DFT results

- A15 Mo3Sn in Pm-3n, La substituting for Mo, 4.17% La: GGA-PBEsol density of states within about 0.4 eV of the Fermi energy 0.587 states/eV per atom
- ScTa₅Nb₁₀C₈ in P3m1, #156, pair arrangement: intermediate: r2SCAN+SOC density of states within about 0.4 eV of the Fermi energy 0.437 states/eV per atom
- In₅NAs₃Sb in R3m, #160, Te on the Sb site, 1 out of 4: HSE density of states within about 0.4 eV of the Fermi energy 0.053 states/eV per atom
- Sn₅BiSb₄ in Fmmm, #69, As on the Sn site (next to 1 Bi and 5 Sb), 1 out of 15: GGA-PBEsol density of states within about 0.4 eV of the Fermi energy 0.496 states/eV per atom
- Zr3AlC2 MAX phase in P63/mmc, Sn substituting for Zr (6-fold site), 1 in 18: r²SCAN density of states within about 0.4 eV of the Fermi energy 0.277 states/eV per atom
- Y₂Hf₃Zn₂ in R3m, #160, In on the Zn site (next to 4 Hf, 4 Y and 3 Zn), 1 out of 8: r2SCAN+D3(BJ)-ATM+SOC density of states within about 0.4 eV of the Fermi energy 0.673 states/eV per atom
- Ti₄ZnN₂ in Cmcm, #63: mBEEF density of states within about 0.4 eV of the Fermi energy 0.439 states/eV per atom
- ScPdIn₅ in P4/mmm, #123: WC density of states within about 0.4 eV of the Fermi energy 0.418 states/eV per atom
- Ga₂Al₄N₃As₃ in P3m1, #156, Se on the As site (next to 1 Al and 3 Ga), 1 out of 9: HSE density of states within about 0.4 eV of the Fermi energy 0.090 states/eV per atom
- Ba₃Sr₄ in I4/mmm, #139, K on the Sr site (next to 6 Ba and 8 Sr), 1 out of 20: r²SCAN density of states within about 0.4 eV of the Fermi energy 1.410 states/eV per atom
- Nb3B4 in C2/m, C substituting for B (3-fold site), 1 in 20: r²SCAN density of states within about 0.4 eV of the Fermi energy 0.302 states/eV per atom
- Ti₂VC₃ in I4/mmm, #139, N on the C site (next to 5 Ti and 1 V), 6.67% N substitution: r2SCAN+rVV10 density of states within about 0.4 eV of the Fermi energy 0.362 states/eV per atom
- Ta₃Nb₂VC₆ in C2/m, #12, neutral vacancy on the C sublattice (site 2 of 2), 36-site supercell: r2SCAN+SOC density of states within about 0.4 eV of the Fermi energy 0.385 states/eV per atom
- Ta₄Pt₄Si₃Ge in Cm, #8: GGA-PBEsol density of states within about 0.4 eV of the Fermi energy 0.324 states/eV per atom, modulus of rigidity (Hill average) 87.04 GPa, VRH-averaged elastic modulus E 229.9 GPa, Γ-point frequency of the computational cell's topmost phonon branch 384.8 cm⁻¹, excess enthalpy over a mechanical mixture of P21/m TaPtGe and P21/m TaPtSi 5.363 meV atom⁻¹, Poisson's ratio (Hill) 0.321
- delafossite PdCoO₂ in R-3m, #166, Nb on the Co site, 14.3% Nb substitution: GGA-PBEsol (remark: doubtful: the average over energy may be far from the value at the Fermi level itself, and can even change the other way) density of states within about 0.4 eV of the Fermi energy 0.420 states/eV per atom
- Y₅W₂S₁₂ in C2/m, #12: GGA-PBEsol (remark: doubtful: a missing or small moment may come from starting with too little spin, or none) density of states within about 0.4 eV of the Fermi energy 0.264 states/eV per atom
- Pt₁₃Ag₃ in Amm2, #38, neutral vacancy on the Pt sublattice (site 6 of 7), 32-site supercell: GAM density of states within about 0.4 eV of the Fermi energy 1.247 states/eV per atom
- Sr₂CuNi₃P₄ in P-4m2, #115, neutral Ni-on-P antisite (site 2 of 3), 30-site supercell: BEEF-vdW density of states within about 0.4 eV of the Fermi energy 0.537 states/eV per atom
- Mg₄In₂N in I4₁/amd, #141, neutral vacancy on the Mg sublattice (11-fold site), 28-site supercell: HSE density of states within about 0.4 eV of the Fermi energy 0.219 states/eV per atom
- In2GaP2As in P-3m1, Se substituting for As, 1 in 4: HSE density of states within about 0.4 eV of the Fermi energy 0.332 states/eV per atom
- Y2Ir4GaGe3 in P-4m2, neutral Ga-on-Ir antisite (site 2 of 3), 30-atom cell: r²SCAN density of states within about 0.4 eV of the Fermi energy 0.499 states/eV per atom
- HfZr₂TaSe₈ in P2/m, #10, Sb on the Se site (site 3 of 4), 1 out of 16: r²SCAN density of states within about 0.4 eV of the Fermi energy 0.257 states/eV per atom
- Ca3ZnN in Pm-3m: GAM density of states within about 0.4 eV of the Fermi energy 0.627 states/eV per atom
- LaNi₃Zn₂ in P6/mmm, #191, neutral Zn-on-La antisite, 36-site supercell: r²SCAN density of states within about 0.4 eV of the Fermi energy 0.488 states/eV per atom